amorphous Al2O3 with 7.2 OH per nm², reaction O-H* + Mo(NMe2)4 → O-Mo(NMe2)3* + HNMe2 (Mo(NMe2)4 = tetrakis(dimethylamido)molybdenum), 1.11 nm² cell, gas at 10 Pa by transition-state theory on rev-vdW-DF2//r²SCAN+rVV10 (remark: this method missed its lab check on sticking probabilities; a lower path may exist; a lower, reacted state exists; a structure isn't fully relaxed; one patch of a glass that a learned potential made; the slab has a lower form) => Arrhenius activation energy of the surface reaction starting from the adsorbed state at 250 °C 0.08 eV, log10(k/s⁻¹) from the adsorbed state at 250 °C 11.9, log kb (base 10, backward reaction, s⁻¹) at 250 °C 12.5, log10 of the reactive sticking probability at 250 °C -0.6
gaseous InMe(O2CH), name: (formato)(methyl)indium by CCSD(T)//ωB97X-D3(BJ) (remark: not checked against measurements) => IP_vert 7.81 eV, adiabatic ionisation potential (AIP) 6.76 eV, vertical EA 1.46 eV, EA (adiabatic) 1.93 eV, E(neutral) − E(anion) at the anion's equilibrium geometry 2.40 eV
amorphous In-Ga-O with In:Ga = 1:2, In atom (neighbours O at 2.04, 2.07, 2.07 and 2.13 Å; nearest metal Ga at 3.23 Å; 4.82 Å from the defect) at an O vacancy holding two H (charge +1; as two H on metals; the missing O was bonded to 1 In and 2 Ga; nearest metals Ga at 1.8 Å, In at 2.4 Å, In at 3.1 Å, Ga at 3.3 Å and Ga at 3.4 Å) by DFT (r2SCAN) (remark: a learned potential made the glass; this form is never the stable one in HSE06) => s contribution to the local spin moment in the PAW sphere 0.001 electrons, p component of the local spin magnetization in the PAW sphere 0.001 electrons, spin-up minus spin-down d occupation in the atom's PAW sphere 0.000 electrons
gas-phase dissociative ionization e⁻ + VCp2 → VCp + Cp⁺ + 2 e⁻ by r²SCAN-D4//ωB97X-D3(BJ) (remark: not checked against measurements) => reaction threshold energy from thermochemistry at 0 K 13.17 eV
Si adatom on free-standing monolayer h-BN by hybrid DFT (HSE06) (remark: such sites, shapes and spins missed their lab check) => net spin magnetic moment (q = +2) 0.0 μB, Si–N bond length to the nearest neighbor (q = +2) 2.09 angstrom, q_Bader(Si), charge state +2 1.52 e, net spin magnetic moment (q = +1) 1 μB, Si–N bond length to the nearest neighbor (q = +1) 2.17 angstrom, q_Bader(Si), charge state +1 0.81 e
freestanding (-111)-oriented monoclinic Hf0.5Zr0.5O2 (P21/c) thin film with a thickness of 5 cation layers, alternate-plane Hf/Zr ordering, 4 O_ads (peroxo) per 44 Å² on each side by r²SCAN+rVV10 (remark: not checked against measurements) => interlayer relaxation between cation layers 1 and 2 relative to the bulk (numbered from the surface with the higher vacuum level) 0.5 %, interlayer relaxation between cation layers 2 and 3 relative to the bulk (numbered from the surface with the higher vacuum level) -0.2 %, interlayer relaxation between cation layers 3 and 4 relative to the bulk (numbered from the surface with the higher vacuum level) -0.2 %, interlayer relaxation between cation layers 4 and 5 relative to the bulk (numbered from the surface with the higher vacuum level) 0.7 %
a vacancy of N at the 180° domain wall on (21-30) in wurtzite AlN, an IDB* with a kink every 2½ cells, whose step moves those kinks, charge +1, one defect per 82 Å² of wall by r²SCAN on r²SCAN+rVV10 geometries (remark: not checked against measurements; uncorrected for its images' field, which can attract the wall) => Eb to the domain wall (positive if attractive) 0.224 eV, absolute value of the defect energy difference between the two domains 0.000 eV
the (11-27)[1-100] symmetric tilt grain boundary in hcp Re by DFT (r2SCAN) (remark: not checked against measurements; may depend on the cell's size) => work of separation relative to the crystal's relaxed free surfaces 5.45 J/m2
Os (P63/mmc) by PBEsol on rescaled r²SCAN geometries (remark: not checked against measurements) => area-normalised bulk conductance in the ballistic limit ([0001] direction, 300 K) 1.45 ×10¹⁵ S/m²
C (Fd-3m), N on C's site next to O on C's site, in its lowest form at each charge by DD-r²SCAN => minimum principal component of the elastic dipole tensor, charge state +1, Fermi level at the valence band maximum (positive for expansion) -5.7 eV, intermediate principal double-force moment of the defect (elastic dipole, positive = expansive), charge +1, Fermi level at the top of the valence band -5.7 eV, P1 in the +1 charge state for EF = Ev (elastic dipole principal values ordered P1 ≥ P2 ≥ P3, positive for dilatation of the crystal) 27.9 eV
TiN(001)–amorphous ZrO2–TiN(001) junction, O atom (bonded to 3 Zr at 2.06 to 2.11 Å; 4.2 Å into the amorphous ZrO2 from the electrode's outer plane) in a stack by r²SCAN ΔSCF (remark: atoms' shifts narrowly missed their lab check; one small model of the interface; the stack has a lower, rebuilt form; the oxide's binding energies are probably too high) => oxygen 1s photoelectron binding energy Eb below the Fermi level, calibrated to one experimental reference line 531.17 eV
process e⁻ + LaCl3(NH3) → LaCl3⁻ + NH3 (DEA, gas phase) by r²SCAN-D4//ωB97X-D3(BJ) (remark: not checked against measurements) => reaction threshold energy from thermochemistry at 0 K -0.29 eV
clean W(110) surface, bis(ethylbenzene)molybdenum adsorbed on a full inhibitor layer of pyridine (bound by pyridine → C5H4N* + ½ H2; 4.7 per nm²), less one molecule per cell,, A = 1.48 nm², P = 10 Pa by transition-state theory on optB88-vdW//r²SCAN+rVV10 (remark: not checked against measurements; a structure isn't fully relaxed; with estimated vibrations) => log10 of the fractional coverage of physisorbed or chemisorbed intact molecules in equilibrium with the gas at 250 °C, not counting reactions -3.1
gas-phase reaction H2O + cyclo[CH2SiH2CH2SiH2] → CH3SiH2CH2SiH2OH, second reactant: a molecular model of a carbosilane ring of two Si; surface modeled: a low-k organosilicate by PBE0-D3(BJ)//ωB97X-D3(BJ) (remark: not checked against measurements) => enthalpy barrier at 298 K with respect to the free reactants on the singlet potential energy surface 120.0 kJ/mol
non-crystalline InGaZnO4 formed by cooling at 270 kelvin per picosecond, Ga atom (bonded to 5 O; 3.83 Å from the defect) at an O vacancy (charge 0; the missing O was bonded to 1 In, 2 Ga and 1 Zn; nearest metals In at 1.2 Å, Ga at 1.7 Å, Ga at 2.3 Å, Zn at 2.6 Å and In at 3.6 Å) by HSE06 on r²SCAN geometries (remark: such values missed their lab check; a learned potential made the glass) => ⁷¹Ga QCC (C_Q) 15.5 MHz
gaseous MnH⁺, sextet, cation of: manganese monohydride by ωB97X-D3(BJ) => zero point energy (ZPE) 0.110 eV, harmonic vibrational frequency 1772 cm-1